First-principles data

Compound, Space group, Case, Method, Result, experimental value
KIn(CN2)2, "C2/c, monoclinic", -, r2SCAN, calculated density 3.28 g/cm³; ΔE vs. competing phases -55 meV/atom; cohesive energy per atom 4.98 eV per atom, -
ScF3, Pm-3m, -, r2SCAN, calculated density 2.59 g/cm³; cohesive energy per atom 5.92 eV per atom, "density = 2.5 g/cm³, cohesive energy = 5.86 eV per atom (heats of formation)"
Ca2MnNbO6, P21/c, -, PBE, calculated density 4.56 g/cm³; ΔE vs. competing phases 18 meV/atom; cohesive energy per atom 5.98 eV per atom; N(EF) 0.18 per eV per atom, -
SrCaO2, "Fd-3m, cubic", -, r2SCAN+rVV10, calculated density 4.34 g/cm³; ΔE vs. competing phases 28 meV/atom; cohesive energy per atom 5.60 eV per atom, -
Rb2TiO3, Cmcm, no spin, r2SCAN+U, calculated density 3.52 g/cm³, -
Na2PtH4, "I4/mmm, tetragonal", -, r2SCAN, calculated density 4.53 g/cm³; ΔE vs. competing phases -33 meV/atom; cohesive energy per atom 2.90 eV per atom, -
Ba2CuO2Cl, "R-3m, rhombohedral", -, r2SCAN, calculated density 4.48 g/cm³; ΔE vs. competing phases -39 meV/atom; cohesive energy per atom 4.85 eV per atom, -
GaTaF6, "R-3, rhombohedral", -, r2SCAN, calculated density 4.27 g/cm³; ΔE vs. competing phases 42 meV/atom; cohesive energy per atom 5.05 eV per atom, -
CoSbO4, F222, -, r2SCAN+U, calculated density 5.61 g/cm³, -
Cl2O4, "P2_1, monoclinic", -, r2SCAN+D4, calculated density 2.27 g/cm³; ΔE vs. competing phases 241 meV/atom, -
ZrTiSe4, "P2/m, monoclinic", -, r2SCAN+D3, calculated density 5.32 g/cm³; ΔE vs. competing phases 20 meV/atom, -
Zr3Nb2GaAl3, "Cmcm, orthorhombic", -, r2SCAN, calculated density 6.12 g/cm³; ΔE vs. competing phases 56 meV/atom; cohesive energy per atom 5.30 eV per atom; N(EF) 0.70 per eV per atom, -
Ag3Zr2F14, "C2/m, monoclinic", -, PBE, calculated density 4.23 g/cm³; ΔE vs. competing phases 4 meV/atom; cohesive energy per atom 4.39 eV per atom, -
KMnP, "P4/nmm, tetragonal", -, r2SCAN+rVV10, calculated density 3.10 g/cm³; ΔE vs. competing phases -137 meV/atom; cohesive energy per atom 3.34 eV per atom, -
Ca5Mn3O8, "F222, orthorhombic", -, r2SCAN+rVV10, calculated density 4.10 g/cm³; ΔE vs. competing phases 32 meV/atom; cohesive energy per atom 5.51 eV per atom, -
Tl3Sb2Te4I, "R-3m, rhombohedral", -, r2SCAN+rVV10, calculated density 7.15 g/cm³; ΔE vs. competing phases 13 meV/atom; cohesive energy per atom 2.74 eV per atom, -
LiBaNbS4, "I-4, tetragonal", -, PBE, calculated density 3.15 g/cm³; cohesive energy per atom 4.64 eV per atom, -
NaOsO3, R-3, -, r2SCAN, calculated density 6.93 g/cm³; cohesive energy per atom 4.95 eV per atom, -
Li4HgAs2, "Ima2, orthorhombic", -, r2SCAN, calculated density 5.16 g/cm³; cohesive energy per atom 2.38 eV per atom, -
Y2Mn7O10, "C2/m, monoclinic", -, r2SCAN+U, calculated density 5.04 g/cm³; ΔE vs. competing phases 52 meV/atom, -
CsCaBi, P4/nmm, -, r2SCAN, calculated density 4.63 g/cm³; ΔE vs. competing phases -128 meV/atom; cohesive energy per atom 2.61 eV per atom, -
NdTl, "I4_1/amd, tetragonal", -, PBE, calculated density 9.66 g/cm³; ΔE vs. competing phases 74 meV/atom; N(EF) 1.17 per eV per atom, -
CoRu2O4, Fd-3m, -, r2SCAN+U, calculated density 6.99 g/cm³; ΔE vs. competing phases 100 meV/atom; N(EF) 0.34 per eV per atom, -
Tl5InTe3, "P31m, trigonal", -, r2SCAN+rVV10, calculated density 8.25 g/cm³; cohesive energy per atom 2.74 eV per atom, -
LiSr4B3N6, Im-3m, -, r2SCAN, calculated density 3.81 g/cm³; ΔE vs. competing phases -39 meV/atom; cohesive energy per atom 5.28 eV per atom, "density = 3.797 g/cm³ (cubic, X-ray density)"
Cs3P11, "R32, rhombohedral", -, r2SCAN+rVV10, calculated density 2.51 g/cm³; ΔE vs. competing phases 56 meV/atom; cohesive energy per atom 3.31 eV per atom, -
La2RhI2, "R-3m, rhombohedral", -, r2SCAN+D3, calculated density 6.09 g/cm³; ΔE vs. competing phases 13 meV/atom; N(EF) 0.61 per eV per atom, -
Zr2Ir3Al, "R-3m, rhombohedral", -, r2SCAN, calculated density 13.15 g/cm³; ΔE vs. competing phases 35 meV/atom; cohesive energy per atom 7.02 eV per atom; N(EF) 0.56 per eV per atom, -
Cs3AlBrCl5, "F-43m, cubic", -, r2SCAN, calculated density 3.17 g/cm³; ΔE vs. competing phases 28 meV/atom; cohesive energy per atom 3.43 eV per atom, -
KMn2N2, "I4/mmm, tetragonal", -, r2SCAN, calculated density 3.88 g/cm³; ΔE vs. competing phases 32 meV/atom; cohesive energy per atom 3.82 eV per atom; N(EF) 0.82 per eV per atom, -
RbKCN2, "P-3m1, trigonal", -, r2SCAN, calculated density 2.28 g/cm³; ΔE vs. competing phases 73 meV/atom; cohesive energy per atom 4.26 eV per atom, -
Ti3Re3Si2B, "Pm, monoclinic", -, r2SCAN, calculated density 10.51 g/cm³; ΔE vs. competing phases 53 meV/atom; cohesive energy per atom 6.53 eV per atom; N(EF) 0.44 per eV per atom, -